crystal & symmetry & system & theory & remark & ²⁷Al quadrupolar coupling constant [MHz] & atomic spin population (Voronoi partitioning) [electrons] \\
\hline
wurtzite AlN & P63mc & Pd on Al's site, charge -2, spin 1/2, about Cs symmetry, nucleus: Al with 4 N at 1.82 to 1.91 Å, 3.11 Å from the atom with the most spin, mean of 2 alike & r2SCAN on HSE06 geometries & - & -5.25 & 0.007 \\
theta-Al$_{2}$O$_{3}$ & - & substitutional nitrogen on the oxygen site adjacent to an aluminum-site vacancy, charge -1, spin 1/2, on the Al site with 4 O at a mean 1.77 Å and the O site with 3 Al at a mean 1.79 Å, about C1 symmetry, nucleus: Al with 3 O at 1.74 to 1.78 Å and 1 N at 1.89 Å, 1.89 Å from the atom with the most spin & r2SCAN on HSE06 geometries & this charge is never the stable one & 10.7 & 0.006 \\